According to PBEsol, the band of the rock of CH3 bonded to Si (the 2nd highest in wavenumber of 3 such; 2 modes per cell) at the reacting site after the step N-H* + SiMe3(NMe2) → N-SiMe3* + HNMe2 on Si(100)-(2×1), with one NH2 and one H on each dimer, and every NH2 on the same side of the row (1.2 nm² cell) (remark: the product may have lower forms) has a harmonic wavenumber (intensity-weighted mean) of 733 cm-1.